formula	system	method	remark	ε∞ (mean)
Hf0.5Zr0.5O2 in the tetragonal P42/nmc phase with 3.12% anion-site N substitution and compensating vacancies on 1.56% of the O sites	fully relaxed, single Hf16Zr16O61N2 SQS	r²SCAN+rVV10	not checked against measurements	5.03
monoclinic (P21/c) Hf0.5Zr0.5O2 with Se on 3.12% of the anion sites	fully relaxed, single Hf16Zr16O62Se2 SQS	LDA	not checked against measurements	5.56
Hf0.5Zr0.5O2 in the tetragonal P42/nmc structure with Nd replacing 18.8% of the cations, charge-balanced by vacancies on 4.69% of the O sites	fully relaxed, single Hf13Zr13Nd6O61 SQS	PBEsol	not checked against measurements; the tetragonal cell is distorted, and is tetragonal only on average; the cell is held, and may deform if free; nearer to cubic than to tetragonal	5.21
monoclinic (P21/c) Hf0.5Zr0.5O2 with Ba on 3.12% of the cation sites and compensating vacancies on 1.56% of the O sites	clamped to the polar phase's (111) plane at 0% biaxial strain, in its own lowest orientation, one quasi-random Zr16Hf15BaO63 cell	r²SCAN+rVV10	not checked against measurements; the monoclinic phase is strongly distorted	4.69
t-phase (P42/nmc) ZrO2 with an uncompensated O-vacancy concentration of 1.56% of O sites	unstrained Zr32O63 supercell	LDA	not checked against measurements	5.87
t-phase (P42/nmc) ZrO2 with an uncompensated O-vacancy concentration of 3.12% of O sites	constrained to polar-phase (001) (ε_biaxial = -2%), own most stable orientation, Zr32O62 per cell	LDA	not checked against measurements	6.28
HfO2 in the tetragonal P42/nmc structure with Al replacing 12.5% of the cations, charge-balanced by vacancies on 3.12% of the O sites	0% biaxial strain relative to the polar phase's (001) plane, lowest-energy orientation for this phase, one Hf28Al4O62 SQS cell	LDA	not checked against measurements; the tetragonal cell is distorted, and is tetragonal only on average	4.86
HfO2:Cr (Pca2₁, 12.5% cation-site substitution, 3.12% of O sites vacant for charge balance)	fully relaxed, single Hf28Cr4O62 SQS	LDA	not checked against measurements	5.45
HfO2 in the tetragonal P42/nmc structure with Mg replacing 3.12% of the cations, charge-balanced by vacancies on 1.56% of the O sites	fully relaxed, single Hf31MgO63 SQS	LDA	not checked against measurements; the cell is held, and may deform if free	5.15
tetragonal (P42/nmc) ZrO2	clamped to the polar phase's (011) plane at -1% biaxial strain, in its own lowest orientation	PBEsol	not checked against measurements	5.57
tetragonal (P42/nmc) ZrO2 with N on 3.12% of the anion sites and compensating vacancies on 1.56% of the O sites	clamped to the polar phase's (111) plane at 0% biaxial strain, in its own lowest orientation, Zr32O61N2 cell	LDA	not checked against measurements	5.70
tetragonal HfO2 in P42/nmc with Y at 12.5% and Ti at 6.25% of the cation sites and O vacancies at 3.12% of the O sites for charge neutrality	fully relaxed, single Hf26Y4Ti2O62 SQS	PBEsol	not checked against measurements; the tetragonal cell is distorted, and is tetragonal only on average	5.14
tetragonal (P42/nmc) ZrO2 co-doped with 12.5 at.% Sc and 12.5 at.% Nb (cation basis)	fully relaxed, single Zr24Sc4Nb4O64 SQS	HSE06	not checked against measurements	4.76
polar Pca2₁ phase of Hf0.5Zr0.5O2 with 3.12 cat.% Ta and N on 1.56% of anion sites	fully relaxed, single Zr16Hf15TaO63N SQS	PBEsol	not checked against measurements	5.43
Hf0.5Zr0.5O2 in the tetragonal P42/nmc structure with La replacing 6.25% of the cations, charge-balanced by vacancies on 1.56% of the O sites	-3% biaxial strain relative to the polar phase's (001) plane, lowest-energy orientation for this phase, one Hf15Zr15La2O63 SQS cell	LDA	not checked against measurements; the tetragonal cell is distorted, and is tetragonal only on average	5.33
(Sc, Ta) co-doped monoclinic Hf0.5Zr0.5O2 (P21/c) with 12.5% Sc and 12.5% Ta on the cation sites	fully relaxed, single Hf12Zr12Sc4Ta4O64 SQS	LDA	not checked against measurements	5.25
Hf0.5Zr0.5O2 in the polar orthorhombic Pca2_1 structure with Al replacing 3.12% and Y replacing 3.12% of the cations, charge-balanced by vacancies on 1.56% of the O sites	fully relaxed, single Hf15Zr15AlYO63 SQS	HSE06	not checked against measurements	4.45
m-ZrO2 (space group P21/c) with substitutional Y at 6.25% and Ge at 3.12% of cation sites plus charge-compensating vacancies at 1.56% of O sites	fully relaxed, single Zr29Y2GeO63 SQS	LDA	not checked against measurements	5.16
tetragonal (P42/nmc) HfO2 co-doped with 6.25 at.% Al and 6.25 at.% Ta (cation basis)	fully relaxed, single Hf28Al2Ta2O64 SQS	r²SCAN+rVV10	not checked against measurements; the tetragonal cell is distorted, and is tetragonal only on average	4.64
tetragonal (P42/nmc) Hf0.5Zr0.5O2 co-doped with 6.25 at.% Y and 6.25 at.% Ta (cation basis)	0% biaxial strain relative to the polar phase's (001) plane, lowest-energy orientation for this phase, one Hf14Zr14Y2Ta2O64 SQS cell	r²SCAN	not checked against measurements; the tetragonal cell is distorted, and is tetragonal only on average	4.85
(Y, P) co-doped monoclinic HfO2 (P21/c) with 9.38% Y and 9.38% P on the cation sites	fully relaxed, single Hf26Y3P3O64 SQS	r²SCAN	not checked against measurements	4.26
(Ba, Mo) co-doped monoclinic ZrO2 (P21/c) with 6.25% Ba and 6.25% Mo on the cation sites	fully relaxed, single Zr28Ba2Mo2O64 SQS	PBEsol	not checked against measurements	5.43
vacancy-compensated Y-doped Hf0.25Zr0.75O2 (monoclinic, P21/c) with 12.5% Y on cation sites and 3.12% vacancies on O sites	fully relaxed, single Zr21Hf7Y4O62 SQS	HSE06	not checked against measurements	4.31
(Sc, Nb) co-doped monoclinic ZrO2 (P21/c) with 3.12% Sc and 3.12% Nb on the cation sites	fully relaxed, single Zr30ScNbO64 SQS	PBEsol	not checked against measurements	5.35